First-principles data

formula & case & functional & remark & average effective coordination number (ECN) of titanium atoms & avg. bond length (Ti) [angstrom] & average net Bader charge per Ti atom [e] & average change in bond vectors far from the dopants [angstrom] \\
\hline
a free-standing (101) film of 6 cation layers cut from tetragonal (P42/nmc) HfO2 & indexed on a 3.6 × 3.6 × 5.2 Å cell, with 2 H2O taken up on each face, doped with 1 Ti for Hf per 45 Å² cell, dopants in the middle layers & r2SCAN+rVV10 & not checked against measurements & 4.8 & 1.937 & 2.33 & 0.06 \\